Computed values

With transition-state theory on optB88-vdW//r2SCAN+rVV10, we obtain for bis(ethylcyclopentadienyl)ruthenium adsorbed on a full inhibitor layer of aniline (bound by aniline → C6H6N* + ½ H2; 3.3 per nm²), less one molecule per cell, on bare Ru(10-10) (0.92 nm² cell) (remark: not checked against measurements; crowded by its periodic images; its electronic state is in doubt; r2SCAN+rVV10's magnetism here may be an artefact; with estimated vibrations) an activation energy for molecular desorption from the Arrhenius equation at 250 °C of 1.31 eV, a log10 of the rate constant for non-dissociative desorption in s⁻¹ at 150 °C of 2.6, a log10 of the rate constant for non-dissociative desorption in s⁻¹ at 250 °C of 5.6 and a log10 of the rate constant for non-dissociative desorption in s⁻¹ at 350 °C of 7.6.
Calculations on the reaction C3H9OSi* + H2O → C3H10OSi + OH* at a full inhibitor layer of (dimethylamino)trimethylsilane (bound by SiMe3(NMe2) + H* → SiC3H9* + C2H7N; 2.8 per nm²) on OH-terminated wz-CoO(0001), 5.7 bridge-bonded OH per nm², a model for cobalt's native oxide (10 Pa gas pressure, 1.40 nm² cell) with transition-state theory on optB88-vdW//r2SCAN+rVV10 (remark: r2SCAN+rVV10 missed its lab check on layers' densities and losses; a higher saddle may lie on the way; includes a rearrangement of the surface; the saddle may be that of another motion; the top comes before the co-reactant splits; this method nearly closes the oxide's gap) yield an Arrhenius activation energy for reaction from the adsorbed state (250 °C) of 0.77 eV and a log10(k/s⁻¹) from the adsorbed state at 250 °C of 5.4.
Calculations on H2 adsorbed on a full inhibitor layer of pyrrole (bound by pyrrole → C4H4N* + ½ H2; 4.7 per nm²) on bare W(110) (1.48 nm² cell, gas at 10 Pa) with transition-state theory on r2SCAN+rVV10 (remark: this method missed its lab check on layers' densities and losses) yield a base-10 logarithm of the equilibrium fractional coverage of the intact adsorbate at 250 °C, without reactions of -8.4.
Calculations on the reaction O-H* + RuCp2 → O-Ru(C5H5)* + CpH (RuCp2 = bis(cyclopentadienyl)ruthenium) on dehydrated a-SiO₂ (1.4 free OH nm⁻², strained and exposed Si) (10 Pa gas pressure, 1.45 nm² cell) with transition-state theory on ωB97M-V//r2SCAN+rVV10 (remark: not checked against measurements; one patch of a glass that a learned potential made; the slab has a lower form) yield an Arrhenius activation energy for desorption of the gaseous product at 250 °C of 1.31 eV and a base-10 logarithm of the product desorption rate constant in s⁻¹ at 250 °C of 5.9.